La3Y2LuSb3P3 (space group Cm); MACE-MPA-0 (machine-learned potential) (remark: without LO-TO splitting); highest-frequency Γ mode without LO–TO splitting: 231 cm-1
Cd2Ag3 (space group Immm), uniaxial strain ∥ [001]: -1.5%; PBEsol (remark: without LO-TO splitting); highest-frequency Γ mode without LO–TO splitting: 150 cm-1
Al3BP3As (space group Pmm2), (001)-plane biaxial strain: -0.5%; PBEsol (remark: without LO-TO splitting); highest-frequency Γ mode without LO–TO splitting: 645 cm-1
TaRuCoZn (space group F-43m); PET-OMat-S (machine-learned potential) (remark: without LO-TO splitting); highest-frequency Γ mode without LO–TO splitting: 223 cm-1
Zn4SSe3 (space group P-4m2); PBEsol (remark: without LO-TO splitting); highest-frequency Γ mode without LO–TO splitting: 298 cm-1
AuInTe2 (space group I-42d); SOGGA (remark: without LO-TO splitting); highest-frequency Γ mode without LO–TO splitting: 168 cm-1
B19 MoIr; HSE06 (remark: without LO-TO splitting); highest-frequency Γ mode without LO–TO splitting: 226 cm-1
Cs2SrMg2S4 (space group C2/m), (001)-plane biaxial strain: +1.6%; MACE-MPA-0+D3(BJ) (machine-learned potential) (remark: without LO-TO splitting); highest-frequency Γ mode without LO–TO splitting: 350 cm-1
D019 Fe3Ga (space group P6_3/mmc); r²SCAN (remark: without LO-TO splitting); highest-frequency Γ mode without LO–TO splitting: 306 cm-1
Ru2Co (space group P6_3/mmc), lattice parameters set to Fe2Co values; PBEsol (remark: without LO-TO splitting); highest-frequency Γ mode without LO–TO splitting: 352 cm-1
TaAu (space group Cmme), at 20 GPa; WC (remark: without LO-TO splitting); highest-frequency Γ mode without LO–TO splitting: 221 cm-1
Ru4CuAl5 (space group P-6m2); PBEsol (remark: without LO-TO splitting); highest-frequency Γ mode without LO–TO splitting: 405 cm-1
ScAuSe2 (space group R3m); optB88-vdW (remark: without LO-TO splitting); highest-frequency Γ mode without LO–TO splitting: 269 cm-1
1T-vanadium(IV) selenide (space group P-3m1), (0001)-plane biaxial strain: -1.6%; LDA (remark: doubtful; without LO-TO splitting); highest-frequency Γ mode without LO–TO splitting: 378 cm-1
PbTi2SnO6 (space group Amm2); PBEsol (remark: without LO-TO splitting); highest-frequency Γ mode without LO–TO splitting: 813 cm-1
SrPt3Ga2 (space group P6/mmm); PBEsol (remark: without LO-TO splitting); highest-frequency Γ mode without LO–TO splitting: 243 cm-1